Compound  System  Theory  Remark  Stable charge q for EF at the VBM of orthorhombic Hf0.5Zr0.5O2 [e]  Most stable charge state for EF at the conduction band minimum of orthorhombic Hf0.5Zr0.5O2 [e]
missing oxygen atom near the interface of o-Hf0.5Zr0.5O2(100) on a-SiO2  in orthorhombic Hf0.5Zr0.5O2, 3.0 Å from interface 1  HISS  one site in one model; shallow levels aren't counted; a nearby site is lower; a lower state of another sort isn't counted  2  -2